Calculated properties

According to DFT-PBEsol, BiSbP2O8 (#6) has an average bond length from P to its 4 closest atoms of 1.549 Å.

According to DFT-PBE, a neutral Si vacancy (site 3 of 4) in SiO2 (P1) (24-atom cell, Si-rich) has a defect formation enthalpy ΔH_f of 14.03 eV.

According to DFT (LDA), a (11-20) slab of In3NAs2 (#156) (t_film = 4.0 Å) has an ionization potential of 5.48 eV.

According to DFT-r2SCAN, Mn12Si3Ge (Pm-3m) (remark: doubtful) has a mean atomic volume of 12.3 Å³ per atom.

At the DFT-HSE06 level, an atomically thin sheet of rhombohedral CrCl3 (#148) (2 monolayers) shows a largest atomic spin magnetic moment of 2.778 μB.

According to DFT (LDA), a (010) slab of Ga2AlLi3S3Se3 (#8) (t_film = 16.5 Å) has a computed direct band gap of 1.247 eV.

According to DFT-PBE, a (010) slab of NbZr2N3 (#71) (t_film = 6.8 Å) has a surface formation energy of 1.32 J/m^2.

At the DFT (LDA) level, the (010) surface of TiTa3NbC5 (Imm2) (4.4 Å film) (remark: doubtful: it includes the strain energy of another functional's geometry) shows a surface formation energy of 2.30 J/m^2.